## MoTe2 (P63mc), sheet, 2 layers
MS1 results
ionization potential: 4.98 eV
experiment: MoTe2 (P63/mmc): ionisation energy = 4.9 eV ((0001) face, photoemission)

## LiSb3O4Cl2 (Amm2), (110) surface, 3.7 Å film
PBEsol results
ionization potential: 5.62 eV

## CdHg4S2Se3 (Imm2), (100) surface, 8.5 Å film
LDA results
ionization potential: 5.57 eV

## cubic cesium sodium chromium fluoride Cs2NaCrF6(110) surface (Fm-3m), 12.2 Å thick film
PBEsol results
ionization potential: 4.23 eV